Simulation summary

Formula, Space group, System, Method, Remark, Result
SrAl2P2, P6_3/mmc, -, PBEsol+D3, -, heat of formation -0.75 eV/atom
ZnIn4P4Se, R3m, +0.8% biaxial strain in the (0001) plane, PBEsol, -, directionally averaged hole effective mass (harmonic mean) 0.136 mₑ; E_strain 1.277 meV/atom; average of the two in-plane principal stresses (tension taken as positive) 1.061 GPa
PbZrPI, R3m, -, MACE-MPA-0 (machine-learned potential), doubtful: it relaxed to a cell whose proportions differ from the given one's by over 8%, heat of formation -0.63 eV/atom
FeCoSi, P3m1, "biaxial ε∥ = +2%, (11-20) plane", PBEsol, -, lattice parameter along the a axis 3.945 Å; unit-cell parameter c 4.909 Å; volumetric mass density 7.301 g/cm3; average nearest-neighbor distance ⟨dNN⟩ 2.357 Å; shortest Co–neighbor distance in the first coordination shell 2.333 Å; largest Co–ligand distance in the first coordination shell 2.920 Å
NbMoRuCo, F-43m, -2.4% uniaxial strain parallel to [111], SevenNet-0 (machine-learned potential), -, "E_strain 4.439 meV/atom; σ (uniaxial, tension positive) -4.084 GPa"
ordered AlP0.25As0.75, Amm2, -, GFN1-xTB (tight binding), -, frequency of the lowest Γ-point optical mode (negative values denote imaginary frequencies) 48.28 cm-1
ordered Cs0.5K0.5O, C2/c, -, evGW0@r2SCAN, -, calculated minimum direct energy gap 4.294 eV
AgSnSb, P3m1, -, r²SCAN, -, calculated band gap 0.00 eV